Crystal  Space group  System  Theory  Remark  Result
3C-silicon carbide  -  complex formed by a Si vacancy and a H interstitial defect (V(Si)–H(i)), 3C polytype, charge -1, C3v symmetry, local vibrational mode: the highest of 2, mainly a stretch of C-H  HSE06 at r2SCAN's lattice  -  harmonic vibrational frequency 3025 1/cm
silylation channel of the gas-phase WOF4 + Si2Cl6 reaction leading to WO(SiCl3)F3 + SiCl3F  -  -  CCSD(T)//ωB97X-D3(BJ)  not checked against measurements  ΔH of reaction at 298 K -16.6 kJ/mol
tantalum hemicarbide  P-3m1  Pd solute, chemical-potential range limited by precipitation of the pure elements or by vacancies forming spontaneously, without other compounds as competing phases  PBEsol on r2SCAN geometries  the same calculation in r2SCAN missed its lab check  Ta-rich equilibrium activation enthalpy of diffusion via V_Ta, with its most stable site as the zero of energy 7.87 eV; activation energy for Ta-vacancy-mediated diffusion at equilibrium under C-rich conditions, referenced to the most stable site 6.87 eV
the reaction SiH2Cl2* → SiH2Cl* + Cl* on Si-terminated NbSi2(10-12) precovered with 9.1 Cl per nm²  -  1.53 nm² cell  optB88-vdW//rev-vdW-DF2  the same calculation in rev-vdW-DF2 missed its lab check on clean surfaces' barriers; the layer has a lower arrangement that the search missed; the surface itself rearranges; counts from the reactant's rearranged layer; the top may be too high, as its layer is in a higher form than the reactant's; the search may have missed a lower arrangement of the layer; may include a further rebuilding of the surface; only an estimate, as no saddle converged; it binds differently on the clean surface  transition-state energy relative to that on the clean surface, both referenced to the gas phase 2.00 eV
single silicon atom adsorbed on a suspended WSi2N4 monolayer  -  -  rev-vdW-DF2  -  stable charge state at midgap Fermi level 0.00 e
amorphous Ga2O3  -  O atom (bonded to 3 Ga; 1.94 Å from the defect) at an O vacancy (charge +2; the missing O was bonded to 3 Ga; nearest metals Ga at 1.9 Å, Ga at 2.1 Å, Ga at 2.4 Å, Ga at 3.5 Å and Ga at 3.5 Å)  r2SCAN  not checked against measurements; a learned potential made the glass; without the cell's charged background, about 0.2 eV higher per unit of positive charge; with the core hole its sign may differ  O 1s XPS binding energy shift (initial-state approximation) referenced to the mean of all O sites in the defect-free film 0.72 eV; O 1s binding energy shift without final-state effects, relative to the same atom in the absence of the defect 0.68 eV
a-Ga-Zn-O (cation ratio Ga:Zn = 1:2)  -  Ga atom (bonded to 4 O; 2.78 Å from the defect) at interstitial H (charge -1; as a hydroxyl; nearest metals Ga at 2.5 Å, Zn at 2.6 Å, Zn at 2.7 Å, Zn at 2.8 Å and Ga at 2.8 Å)  r2SCAN  not checked against measurements; a learned potential made the glass; metals trap two of the electrons, and in HSE06 such forms are almost never as stable as charge +1; without the cell's charged background, about 0.2 eV higher per unit of positive charge; with the core hole its sign may differ  Ga 1s XPS binding energy shift (initial-state approximation) referenced to the mean of all Ga sites in the defect-free film -0.09 eV; Ga 1s binding energy shift without final-state effects, relative to the same atom in the absence of the defect -0.16 eV
bare TiN(100)  -  surface Ti atom (bonded to 5 N, and to F of the adsorbate; 0.2 Å above the adsorbate-free surface's top heavy atom; one of 3 alike) beside reacted SF4 (split into FS (on Ti) and 3 × F (on Ti)), coverage 0.86 per nm²  r2SCAN ΔSCF on r2SCAN+rVV10 geometries  its lab check passed, but had no case like this; other products may be lower  Ti 2p3/2 core-level shift with respect to the substrate line 1.00 eV; initial-state part of BE(Ti 2p3/2) − BE(substrate Ti 2p3/2) 0.89 eV; final-state contribution to the Ti 2p3/2 core-level shift relative to the substrate peak 0.11 eV
non-crystalline In–Ga–Zn oxide with [In]:[Ga]:[Zn] = 1:4:1  -  O atom (bonded to 3 Ga; 2.52 Å from the defect) at interstitial H (charge -1; as H on metal; nearest metals Ga at 1.7 Å, Zn at 1.8 Å, Ga at 2.8 Å, Ga at 3.0 Å and Ga at 3.1 Å)  r2SCAN  not checked against measurements; a learned potential made the glass; usually not the lowest form at this charge; without the cell's charged background, about 0.2 eV higher per unit of positive charge; with the core hole its sign may differ  O 1s XPS binding energy shift (initial-state approximation) referenced to the mean of all O sites in the defect-free film -0.69 eV; O 1s binding energy shift without final-state effects, relative to the same atom in the absence of the defect -0.39 eV
post-reactive complex for AlH(CH3)2 + BBr3 → AlH(CH3)Br + BBr2CH3 (ligand exchange, gas phase)  -  singlet state  ωB97X-D3(BJ)  -  r(B–C) for the bond made in the reaction 1.57 Å; MBO(B–C) for the bond formed during the reaction 1.29
uncoated rutile-phase GeO2(110)  -  ordered monolayer of the alcohol C4H10O (R-OH → RO* + H*, R = butyl, H* on a surface anion)  r2SCAN+rVV10 on rev-vdW-DF2 geometries  this kind of calculation missed its lab check; sensitive to the slab's thickness; at one density or more, protons moved, so the layer isn't quite the equation's product  most stable coverage by energy per molecule (among 2.8, 3.74 and 4.2) 2.80 molecules/nm²
N3Nb4  I4/mmm  Ir interstitial defect (Ir(i))  RPBE on r2SCAN geometries  not checked against measurements  Ir defect formation energy (reference: elemental bulk Ir) 4.46 eV
hydroxylated monoclinic HfO2(-111) surface (2.3 terminal OH/nm², 2.3 bridging OH/nm²)  -  N atom (bonded to 2 C and Sn; N-C 1.44 to 1.45 Å, N-Sn 2.08 Å) of intact adsorbed Sn(NMe2)4, areal coverage of 0.76 per square nanometer  r2SCAN on r2SCAN+rVV10 geometries  at best metastable, as a reacted form is lower  Bader charge on N in the ground state -1.30 e; Q_Bader of N (final state, incl. core-hole charge) -1.20 e; increase in the adsorbate's Bader electron population with the core hole (an overestimate of the charge transfer) 0.13
amorphous Ga-Zn oxide (Ga:Zn = 5:1)  -  O atom (of a hydroxyl; neighbours Ga at 1.89 Å (which has 5 O), Ga at 1.89 Å (4 O); H at 1.001 Å; 1.0 Å from the defect) at interstitial H (charge -1; as a hydroxyl; nearest metals Ga at 2.4 Å, Ga at 2.5 Å, Ga at 2.5 Å, Ga at 2.6 Å and Zn at 2.6 Å)  r2SCAN  such values missed their lab check; a learned potential made the glass; metals trap two of the electrons; includes a lasting rearrangement of the glass  C_Q(¹⁷O) 7.08 MHz; EFG asymmetry parameter η 0.26
low quartz (silica)  -  complex formed by F at the O position and Zr at the Si position (FO–ZrSi), charge 0, spin 1/2, about C1 symmetry, nucleus: Zr with 3 O at 1.92 to 1.95 Å and 1 F at 2.24 Å, part of the defect and with the most spin  HSE06  not checked against measurements; this charge is never the stable one; the sign means little, as η is near 1  ⁹¹Zr quadrupole coupling constant C_Q -41.3 MHz; EFG asymmetry parameter η 0.95
CdI2-type hafnium disulfide  -  vanadium at the Hf position, optimal growth conditions for doping, V at -2.93 eV and Hf at -5.1 eV on a chemical-potential scale where the pure elements are 0  r2SCAN+rVV10 with HSE06 band edges  not checked against measurements  formation energy at the VBM for charge state +1 0.42 eV; formation energy at the VBM for charge state 0 0.74 eV; formation energy at the VBM for charge state -1 1.38 eV; midgap formation energy 0.45 eV